* amorphous oxide with a metal composition of In:Ga:Zn = 3:1:1, O atom (bonded to 2 In and 1 Zn; 3.55 Å from the defect) at interstitial H (charge +1; as a hydroxyl; nearest metals Ga at 2.4 Å, Zn at 2.4 Å, Zn at 2.7 Å, In at 3.0 Å and In at 3.2 Å): DFT (r2SCAN) (remark: such values missed their lab check; a learned potential made the glass; the sign means little, as η is near 1) ¹⁷O quadrupolar coupling constant C_Q 4.66 MHz, EFG asymmetry parameter η 0.92
* BN in the cubic F-43m structure with 1.56% of the B atoms replaced by Cd (1.3×10²¹ cm⁻³), non-SOC calculation, ordered array of neutral impurities, host at its undoped r2SCAN lattice constants: LAK on r²SCAN geometries (remark: not checked against measurements; the valence band edge is ill-defined) computed average energy of the lowest minority-spin dopant band in the gap above the VB edge 0.41 eV, computed lower edge of the lowest minority-spin in-gap impurity band relative to the VBM 0.23 eV, computed top of the lowest minority-spin impurity band in the gap above the valence band edge 0.93 eV, occupancy f of the lowest minority-spin impurity band (IB) in the gap 98 %, share on Cd of the lowest minority-spin impurity band in the gap 25 %, percentage of the lowest-energy minority-spin dopant-induced gap band residing on atoms next to cadmium 47 %